DFT results

The (210) surface of TmRhZn (space group Pnma) was studied in BEEF-vdW, on RPBE's structures, where its adsorption energy of C by BEEF-vdW equals 3.18 eV, its adsorption energy of CH3 by BEEF-vdW equals 0.53 eV and its adsorption energy of C less that of CH3 by BEEF-vdW equals 2.66 eV.
The (110) surface of CsCl-type MgPd (slab: large) was studied in BEEF-vdW, on RPBE's structures, where its adsorption energy of C by BEEF-vdW equals 3.50 eV, its adsorption energy of O by BEEF-vdW equals -0.35 eV and its adsorption energy of C less that of O by BEEF-vdW equals 3.856 eV.